Calculated properties

Crystal  Case  Functional  Remark  Result
otherwise hydrogen-terminated Si(110) surface  reaction GeH3SiH3(g) → GeH3* + SiH3* (dissociative adsorption) at two bonded surface atoms (bare Si and bare Si), 1.25 nm² cell  r2SCAN+rVV10  its k-points omit Γ, so the gap may be too wide  theoretical initial band gap Eg of the thin slab with its surface states 0.99 eV; theoretical electronic gap of the thin slab model with its surface states in the TS structure 1.57 eV; theoretical E_gap (thin slab, incl. surface states, products adsorbed) 2.05 eV
α-cristobalite SiO2(101) with 4.9 single silanols per nm²  etch step (*O)SiF3 + CF2(g) → SiF3-CF2-*O (CF2 inserting into the Si-O back bond; once the site has reacted with 2 HF), 1.63 nm² cell  HSE06-D3(BJ)//r2SCAN+rVV10  -  theoretical energy gap Eg of the thin slab with its surface states prior to the reaction 7.73 eV; vacuum-referenced highest occupied eigenvalue of the slab prior to the step -9.20 eV; slab LUMO energy vs. vacuum before the reaction step -1.47 eV; theoretical thin-slab bandgap (transition state, surface states included) 7.48 eV; theoretical electronic gap of the thin slab model with surface-bound products, counting surface states 7.68 eV
β-Si₃N₄(0001) with 6.0 × 10¹⁴ NH₂/cm² and 6.0 × 10¹⁴ NH/cm²  etch step (*N)2(*NH)SiF + H2O(g) → (*N)2SiF(OH)···*NH2 (H2O adding across the Si-N back bond (to *NH); biaxially strained by -4%), 1.38 nm² cell  r2SCAN+rVV10  -  theoretical energy gap Eg of the thin slab with its surface states prior to the reaction 3.71 eV; theoretical thin-slab bandgap (transition state, surface states included) 3.73 eV; theoretical electronic gap of the thin slab model with surface-bound products, counting surface states 3.63 eV